Computed values

We ran DFT (PBEsol) on the band of the twist of GeH2 bonded to two Si (mixed with the wag of GeH2 bonded to two Si; one mode per cell) at the reacting site before the step Cl* + H* → HCl(g) (with one atom from each of two neighbouring top atoms that aren't dimerised (SiH-Cl and GeH-H); each site atom also has an outer H) on Si(001)-2×1 with all other surface sites capped by H (2.4 nm² supercell) and found that its vibrational frequency in the harmonic approximation is 556 cm^-1.
When the reaction Ru(dmbd)(CO)3* → Ru(dmbd)(CO)2* + CO* on Ru(0001) precovered with 7.5 O per nm² (1.59 nm² cell, dmbd: 2,3-dimethylbutadiene) is calculated with harmonic transition-state theory on optB88-vdW//rev-vdW-DF2 (remark: the same calculation in rev-vdW-DF2 missed its lab check on clean surfaces' barriers; an adsorbed state may be short-lived; may be too fast, as any rise to the separated fragments isn't counted), the base-10 logarithm of the forward reaction rate constant in s⁻¹ at 200 °C is 11.0, the base-10 logarithm of the forward reaction rate constant in s⁻¹ at 300 °C is 11.5 and the base-10 logarithm of the forward reaction rate constant in s⁻¹ at 400 °C is 11.9.